pristine (112̄0) facet of AlN, reaction Ga(C2H5)3(g) → Ga(C2H5)2* + C2H5* (dissociative adsorption; Ga(C2H5)2 goes to the N atom and C2H5 to the Al atom) at two bonded surface atoms (bare Al and bare N), lateral cell size 1.07 nm² / r²SCAN+rVV10 / TS bond length of the new Ga-N bond: 1.92 angstrom / TS bond length of the new C-Al bond: 2.13 angstrom / TS bond length of the scissile Ga-C bond: 2.39 angstrom
AlRh (space group No. 221), vacancy-mediated migration of Cr, occupying the Al lattice site, associated with a missing Al atom / PBEsol on r²SCAN geometries (remark: not checked against measurements) / solute–vacancy binding enthalpy at 0 K (positive when the pair is bound): -0.04 eV
distorted form of the adsorbate-free c-TaN(100) surface, C atom (bonded to 2 F and C, and to Ta of the surface; C-F 1.37 to 1.47 Å, C-C 1.51 Å, C-surface Ta 2.28 Å) of intact adsorbed hexafluorobutadiene, 0.65 nm⁻² coverage / PBEsol ΔSCF on r²SCAN+rVV10 geometries (remark: its lab check passed, but had no case like this; the thin slab distorts; the surface is metastable, as it has a lower form; the slab is probably too thin, so it may be 0.4 eV off; at best metastable, as a reacted form is lower) / EB(C 1s) (EF = 0, calibrated to one experimental line): 288.20 eV
bare monoclinic ZrO2(-111), Cl atom (in Cl5W; bonded to W; Cl-W 2.27 Å; one of 2 alike) of reacted WCl6 (split into Cl5W (on O and Zr) and Cl (on Zr)), coverage 0.75 per nm² / r²SCAN on r²SCAN+rVV10 geometries (remark: other products may be lower) / Bader effective charge of chlorine in the ground state: -0.41 e / initial-state ΔBE(Cl 2p3/2) range across like atoms (max − min): 0.19 eV
hexagonal GaN, interstitial F atom adjacent to Mn at the Ga position, charge +1, spin 1, about Cs symmetry, nucleus: Ga with 4 N at 1.93 to 1.98 Å, 3.23 Å from the atom with the most spin, mean of 2 alike / PBEsol on HSE06 geometries (remark: may be spin-contaminated; the isotropic part lacks core polarization) / isotropic hf interaction constant a of ⁶⁹Ga: 22.0 MHz / axial hyperfine coupling constant b of ⁶⁹Ga (with A∥ = a + 2b): 1.26 MHz
amorphous indium gallium oxide with an atomic In:Ga ratio of 3:1, O atom (bonded to 2 In and 1 Ga; 2.97 Å from the defect) at interstitial H (charge -1; as H on metal; nearest metals In at 1.7 Å, In at 2.1 Å, In at 2.9 Å, Ga at 3.0 Å and In at 3.6 Å) / DFT-r2SCAN (remark: such values missed their lab check; a learned potential made the glass; usually not the lowest form at this charge; includes a lasting rearrangement of the glass) / C_Q (e²qQ/h) of ¹⁷O: 5.23 MHz / quadrupolar asymmetry: 0.72
Mo((CH3)3CN)2(N(CH3)2)2 adsorbed on Mo(321) precovered with 5.4 Si per nm², lateral cell area: 1.67 nm² / r²SCAN+rVV10//rev-vdW-DF2 (remark: the same calculation in rev-vdW-DF2 missed its lab check on clean surfaces; an adsorbed state may be short-lived; the clean surface was searched harder than the layer) / ΔE_ads relative to the clean surface (positive = weaker adsorption): 1.96 eV
the aqueous cleavage of the Si-F bond of Si(OH)2F-F by water (helped by HF), 3 further explicit waters, etchant at 1 mol/L, associative path / PBE0-D3(BJ)/SMD//B3LYP-D4 (remark: this method missed its lab check) / G(product complex) − G(separated reactants) at 25 °C: 25.2 kJ mol⁻¹
amorphous BN (sp²-bonded) containing one interstitial Ir atom, net charge 0, mean of per-cell minimum-energy sites / r²SCAN+rVV10 on r²SCAN geometries (remark: not checked against measurements; the glass is a bond-switching model; the guest binds to a flaw of the glass in some cells; the glass settled further in some cells) / incorporation energy with respect to bulk Ir: 2.35 eV / solution energy relative to a free Ir atom: -5.22 eV
Al₇BN₈ (space group No. 8), interstitial Ar atom, atomically ordered alloy / DFT-r2SCAN / dNN(Ar–B) at q = 0: 1.90 angstrom / dNN(Ar–B) at q = -1: 1.99 angstrom / dNN(Ar–B) at q = -2: 2.03 angstrom
initial complex formed between RhCl₃ and PH₃ in the gas phase before protolytic cleavage to Rh(PH₂)Cl₂ and HCl, calculated as a singlet / ωB97X-D3(BJ) / rhodium–chlorine distance for the bond that the reaction cleaves: 2.27 angstrom / Rh–Cl Mayer BO (bond cleaved in the reaction): 0.90 / hydrogen–phosphorus distance for the bond that the reaction cleaves: 1.40 angstrom / H–P Mayer BO (bond cleaved in the reaction): 0.94 / d(Rh–P) for the bond formed by the reaction: 2.14 angstrom / Mayer bond order of the Rh–P bond formed in the reaction: 1.13
strontium-doped Hf₀.₅Zr₀.₅O₂ in the polar Pca2_1 phase, Sr on 3.12% of cation sites with compensating V_O on 1.56% of O sites, (111) film with εxx = εyy = -1% in the film plane, one Zr₁₆Hf₁₅SrO₆₃ SQS supercell, homogeneous reversal, former spacer layers carrying the polarization afterwards and former polar layers acting as spacers / r²SCAN+rVV10 (remark: not checked against measurements) / barrier height for polarization switching: 56.9 meV per formula unit / energy difference between the reversed and initial states at fixed dopant positions: 26.2 meV per formula unit / half the switched polarization along c: 50.6 μC/cm2 / spontaneous polarization along the film normal: 29.8 μC/cm2
F-doped amorphous In-Zn-O (one F_O, In:Zn = 1:5) / DFT-r2SCAN (remark: a learned potential made the glass; not checked against measurements; the sites that gave a value needn't be typical) / σ(ΔE_rxn) over sites for filling V_O from ½F₂ (q = 0 → +1, EF = EC): 0.30 eV
Si₄₀C₄₄H₆₀ model of a-SiC:H at 42 at% H, reaction Si-C + HBr → Si-Br + H-C of one molecule with one Si-C bond, at a representative 1.88 Å Si–C bond, with the attacked Si coordinated by 4 C, and the leaving C by 2 H and 2 Si at 107°, 108° and 111° to that bond / r²SCAN+rVV10 (remark: this method missed its lab check on reaction energies; the glass is a bond-switching model) / ΔG_rxn (25 °C, each gas at 1 bar): 2.04 eV / ΔG_rxn (400 °C, each gas at 1 bar): 2.65 eV / ΔG_rxn (900 °C, each gas at 1 bar): 3.44 eV
pristine (110) facet of AlAs, reaction Te(C2H5)2(g) → TeC2H5* + C2H5* (dissociative adsorption; TeC2H5 goes to the As atom and C2H5 to the Al atom) at two bonded surface atoms (bare Al and bare As), lateral cell size 1.36 nm² / HSE06-D3(BJ)//r²SCAN+rVV10 (remark: r2SCAN+rVV10 missed its lab check on barriers) / activation energy from the adsorbed state: 1.87 eV / ΔE‡ relative to separated reactants: 0.07 eV / activation barrier for the reverse reaction: 1.98 eV
Ta(NMe2)5 adsorbed on fluorinated rutile TiO2(110), with 5.2 terminal F and 5.2 bridging F per nm², molecular adsorption, coverage 0.87 nm⁻² / r²SCAN+rVV10 (remark: the gap nearly closes, so it's sensitive to the cell and method; the surface is metastable, as it has a lower form; at best metastable, as a reacted form is lower in r2SCAN+rVV10) / adsorbate charge state from Bader charge analysis (net charge, electron gain negative): 0.99 e / vacuum level shift upon adsorption: -3.71 eV / adsorbate magnetic moment, Hirshfeld spin analysis, magnitude: 0.96 μ_B
gas-phase dissociative electron attachment e⁻ + BMe2(OPh) → BMe(OPh) + CH3⁻ / r²SCAN-D4//ωB97X-D3(BJ) (remark: not checked against measurements) / 0 K thermochemical threshold energy: 4.23 eV
individual Fe atom on the (0001) surface of Os / r²SCAN+rVV10 / minimum adatom–Os distance in the ground-state adsorption geometry: 2.45 angstrom / vertical adatom height in the most favourable adsorption site, referenced to the clean surface's outermost atom: 1.85 angstrom / Bader charge at the lowest-energy site: 0.47 e / magnitude of the adatom's Hirshfeld magnetic moment (spin only) at the lowest-energy site: 3.33 μ_B / energy of the hcp hollow relative to the fcc hollow: -0.174 eV
monoclinic HfO₂, Y at the Hf position adjacent to S at the O position, charge 0, spin 1/2, on the O site with 3 Hf at a mean 2.08 Å, about C1 symmetry, nucleus: Hf with 6 O at 2.07 to 2.19 Å and 1 S at 2.46 Å, 2.46 Å from the atom with the most spin / DFT-HSE06 (remark: this charge is never the stable one; the isotropic part lacks core polarization) / ¹⁷⁷Hf isotropic hyperfine parameter a_iso: -13.5 MHz / ¹⁷⁷Hf anisotropic hyperfine parameter b (A∥ = a + 2b): -0.69 MHz
Nb₂N (space group No. 162), vacancy-mediated migration of Be, occupying the Nb lattice site, associated with a missing Nb atom / RPBE on r²SCAN geometries (remark: not checked against measurements) / solute–vacancy binding enthalpy at 0 K (positive when the pair is bound): 0.26 eV
(0001) face of beta-Si₃N₄ bearing 6.0 OH and 6.0 NH species per square nanometre, N atom (in C11H24HfN3; bonded to 2 C and Hf; N-C 1.45 Å, N-Hf 2.12 Å) of reacted HfCp(NMe2)3 (turned into C11H24HfN3 (with H from the slab, on O)), 0.67 nm⁻² coverage / HSE06 ΔSCF on r²SCAN+rVV10 geometries (remark: its lab check passed, but had no case like this; the surface is metastable, as it has a lower form; other products may be lower) / N 1s binding energy (referenced to the vacuum level of the adsorbate-free surface, calibrated to one measured line): 402.53 eV / N 1s core-level shift with respect to the substrate line: -0.38 eV
clean (2×2) adatom-reconstructed Si(111) surface, with rest atoms, after uptake of 10.4 Cl atoms/nm², removal of one surface atom as SiCl3(g), A = 1.53 nm² per surface cell / RPBE//r²SCAN+rVV10 (remark: not checked against measurements; a rebuilt layer, which a real surface needn't reach; an upper bound) / removal energy of the most easily removed site found, with surface species providing any ligands: 1.48 eV
hydroxylated MgO(111), with 13.1 bridging OH per nm², after replacing 6.6 OH per nm² by Br, reaction OH(surface) + 1/2 Br2(g) → Br(surface) + 1/2 O2(g) + 1/2 H2(g), 0.92 nm² cell / HSE06//r²SCAN+rVV10 (remark: not checked against measurements; a rebuilt layer, which a real surface needn't reach) / avg. reaction energy, zero to current coverage: 2.32 eV
V_O in a-In-Ga-Zn-O (In:Ga:Zn = 4:1:1), averaged over sites / HISS (remark: a learned potential made the glass; not checked against measurements; some of its traps are shallow in r2SCAN, and may ionise in a larger cell; leaves out sites that trap nothing; at some sites another trap is over 1 eV lower) / charge-state transition level (+2/0) under the CBM: -0.13 eV